Computed values

Formula; Case; Functional; Remark; Result
gas-phase reaction BiH2(NEtMe) → BiH2(NHMe) + C2H4; -; PBE0-D3(BJ); not checked against measurements; "reaction enthalpy ΔHr at T = 298 K 92.9 kJ/mol; reaction entropy at a temperature of 298 K and a pressure of 1 bar 162 J/(mol K)"
gas-phase reaction cyclo[C(CH3)CH2CH2CHCHCH] → cyclo[C(CH3)CHCH2CHCHCH] + H; -; optB88-vdW//PBE0-D3(BJ); not checked against measurements; reaction enthalpy ΔrH at T = 298 K 304.9 kJ/mol
gas-phase reaction Zr(NHiPr)(NMe2)3 → ZrH(NMe2)3 + HN=CMe2; -; CCSD(T)//PBE0-D3(BJ); not checked against measurements; reaction enthalpy ΔHr at T = 298 K 173.2 kJ/mol
gas-phase reaction BMe3 + H2S → BMe2(SH) + CH4; -; r²SCAN-D4//PBE0-D3(BJ); not checked against measurements; reaction enthalpy ΔHr at T = 298 K -87.3 kJ/mol
gas-phase reaction Zr(OMe)3(OtBu) → Zr(OH)(OMe)3 + Me2C=CH2; -; ωB97M-V//PBE0-D3(BJ); not checked against measurements; "reaction enthalpy ΔHr at T = 298 K 70.2 kJ/mol; reaction free energy at 298 K and 1 bar 12 kJ/mol; reaction free energy at 500 K and 1 bar -29 kJ/mol; reaction free energy at 700 K and 1 bar -70 kJ/mol"
the gas-phase protolysis MoO2Cl2 + (CH3)3CNH2 → MoO2((CH3)3CNH)Cl + HCl; -; PBE0-D3(BJ)//ωB97X-D3(BJ); the same calculation in ωB97M-V missed its lab check on transition metals' reaction enthalpies; enthalpy change of the reaction at 298 K 13.9 kJ/mol
the gas-phase oxidative addition Rh(CH2CHCH2)(CO) + SiH2Cl2 → RhH(CH2CHCH2)(SiHCl2)(CO); -; PW6B95-D3(BJ)//ωB97X-D3(BJ); "the same calculation in ωB97M-V missed its lab check on transition metals' reaction enthalpies; the bond is only partly broken in the product"; enthalpy change of the reaction at 298 K -144.8 kJ/mol
gas-phase reaction HfCpCl3 + Si(OOH)(OSiH3)3 → Hf(OOSi(OSiH3)3)Cl3 + CpH; "second reactant: a molecular model of a hydroperoxide; surface modeled: silica"; r²SCAN-D4//ωB97X-D3(BJ); "not checked against measurements; the new group bends back onto the metal, which a surface may not allow"; enthalpy change of the reaction at 298 K -18.4 kJ/mol
the gas-phase reaction Al(CH3CH(CH2)CH3)2F → Al(CH3CH(CH2)CH3)(CH3)F + CH3CHCH2; -; r²SCAN-D4//PBE0-D3(BJ); not checked against measurements; reaction enthalpy ΔrH at T = 298 K 77.0 kJ/mol
gas-phase reaction cyclo[C(CH2CH3)(SiH3)CHCHCHCH] → cyclo[CH(CH2CH3)CHCHCHCH] + SiH2; -; r²SCAN+rVV10//PBE0-D3(BJ); not checked against measurements; reaction enthalpy ΔrH at T = 298 K 267.4 kJ/mol
gas-phase reaction TeMe2 + H2O → TeMe(OH) + CH4; -; CCSD(T)//PBE0-D3(BJ); not checked against measurements; reaction enthalpy ΔHr at T = 298 K 19.2 kJ/mol
insertion channel of the gas-phase SiH2 + CoCl2 reaction leading to Co(SiH2Cl)Cl; -; PW6B95-D3(BJ)//ωB97X-D3(BJ); "the same calculation in ωB97M-V missed its lab check on transition metals' reaction enthalpies; the bond is only partly broken in the product"; enthalpy change of the reaction at 298 K -187.1 kJ/mol
vapor-phase oxidative addition (OA) step MoI4 + HCl → MoHClI4; -; PW6B95-D3(BJ)//ωB97X-D3(BJ); the same calculation in ωB97M-V missed its lab check on transition metals' reaction enthalpies; enthalpy change of the reaction at 298 K 90.9 kJ/mol
gas-phase ligand exchange Cu(dmap)2 + SiH2Cl2 → Cu(dmap)Cl + SiH2ClOCH(CH2N(CH3)2)(CH3); dmap: 1-dimethylamino-2-propoxide; PBE0-D3(BJ)//ωB97X-D3(BJ); not checked against measurements; enthalpy change of the reaction at 298 K -39.3 kJ/mol
gas-phase reaction ZrF3 → ZrF2 + F; -; CCSD(T)//PBE0-D3(BJ); "not checked against measurements; a ground state's spin is unsure"; reaction enthalpy ΔrH at T = 298 K 673.7 kJ/mol
protonolysis channel of the gas-phase TiBr4 + (CH3)2NNH2 reaction leading to Ti(CH3N(CH3)NH)Br3 + HBr; -; PW6B95-D3(BJ)//ωB97X-D3(BJ); the same calculation in ωB97M-V missed its lab check on transition metals' reaction enthalpies; enthalpy change of the reaction at 298 K -8.0 kJ/mol
the gas-phase reaction Hf(CH3)2Cp2 + HOSiH2OSiH2OH → Hf(OSiH2OSiH2OH)(CH3)Cp2 + CH4; "second reactant: a molecular model of a pair of neighbouring silanols; surface modeled: silica"; r²SCAN-D4//ωB97X-D3(BJ); not checked against measurements; enthalpy change of the reaction at 298 K -209.1 kJ/mol
gas-phase reaction CH3N(CH3)CH2C(CH3)O → CH3C(CH2)O + N(CH3)2; -; optB88-vdW//PBE0-D3(BJ); not checked against measurements; reaction enthalpy ΔrH at T = 298 K 280.2 kJ/mol
gas-phase silylation SiH2Cl2 + SiH2Cl2 → SiHCl2SiHCl2 + H2; -; r²SCAN-D4//ωB97X-D3(BJ); not checked against measurements; enthalpy change of the reaction at 298 K 10.8 kJ/mol
gas-phase reaction Zr(MeCp)(OtBu)3 → Zr(MeCp)(OH)(OtBu)2 + Me2C=CH2; -; r²SCAN-D4//PBE0-D3(BJ); not checked against measurements; reaction enthalpy ΔHr at T = 298 K 74.3 kJ/mol
gas-phase reaction Si(OCH3)3(CH2CH2CH3) + SiH(NH2)3 → SiH(OCH3)2(CH2CH2CH3) + Si(NH2)3(OCH3); "second reactant: a molecular model of a hydride on nitride; surface modeled: silicon nitride"; PBE0-D3(BJ)//ωB97X-D3(BJ); not checked against measurements; enthalpy change of the reaction at 298 K 1.0 kJ/mol
protolytic elimination of H2 from GeH4 + N2H4 to form GeH3NHNH2 in the gas phase; -; r²SCAN-D4//ωB97X-D3(BJ); -; enthalpy change of the reaction at 298 K 9.9 kJ/mol
gas-phase reaction IrO3 → IrO2 + O; -; rev-vdW-DF2//PBE0-D3(BJ); not checked against measurements; reaction enthalpy ΔrH at T = 298 K 498.8 kJ/mol
gas-phase reaction SiFI3 → SiFI + I2; -; PBE0-D3(BJ); not checked against measurements; "reaction enthalpy ΔrH at T = 298 K 291.3 kJ/mol; entropy change on reaction at a temperature of 298 K and a pressure of 1 bar 168 J/(mol K)"
gas-phase reaction Se(SiMe3)2 + H2O → Se(SiMe3)(OH) + SiHMe3; -; ωB97M-V//PBE0-D3(BJ); not checked against measurements; "reaction enthalpy ΔHr at T = 298 K 190.2 kJ/mol; reaction free energy at 298 K and 1 bar 179 kJ/mol; reaction free energy at 500 K and 1 bar 171 kJ/mol; reaction free energy at 700 K and 1 bar 163 kJ/mol"
gas-phase abstraction Ru(C6H6)(chd) + NH2 → Ru(cyclo[CH2CHCHCHCHCH])(C6H6) + NH3; chd: 1,3-cyclohexadiene; PW6B95-D3(BJ)//ωB97X-D3(BJ); the same calculation in ωB97M-V missed its lab check on transition metals' reaction enthalpies; enthalpy change of the reaction at 298 K -97.6 kJ/mol
gas-phase reaction SnCl2 + H2O → SnCl(OH) + HCl; -; ωB97M-V//PBE0-D3(BJ); not checked against measurements; "reaction enthalpy ΔHr at T = 298 K 51.2 kJ/mol; reaction free energy at 298 K and 1 bar 52 kJ/mol; reaction free energy at 500 K and 1 bar 52 kJ/mol; reaction free energy at 700 K and 1 bar 52 kJ/mol"
gas-phase reaction Zn(C2H5)Br → ZnBr + C2H5; -; ωB97M(2)//PBE0-D3(BJ); not checked against measurements; reaction enthalpy ΔrH at T = 298 K 290.2 kJ/mol
gas-phase reaction GeCl4 + NH3 → GeCl3(NH2) + HCl; -; r²SCAN-D4//PBE0-D3(BJ); not checked against measurements; reaction enthalpy ΔHr at T = 298 K 38.1 kJ/mol
gas-phase reaction Mo(OMe)5 → MoH(OMe)4 + HCHO; -; CCSD(T)//PBE0-D3(BJ); not checked against measurements; reaction enthalpy ΔHr at T = 298 K 191.9 kJ/mol
the gas-phase reaction BH2(OEt) → BH + EtOH; -; ωB97M(2)//PBE0-D3(BJ); not checked against measurements; reaction enthalpy ΔHr at T = 298 K 505.7 kJ/mol
the gas-phase reaction HfI4 + Si(OH)3(Si(OH)3) → Hf(Si(OH)3)I3 + SiI(OH)3; "second reactant: a molecular model of an oxygen vacancy, which is an Si-Si bond; surface modeled: silica"; PW6B95-D3(BJ)//ωB97X-D3(BJ); "not checked against measurements; the pair has a much lower bound form, so the molecule may stay on the site instead; the new group bends back onto the metal, which a surface may not allow"; enthalpy change of the reaction at 298 K 82.5 kJ/mol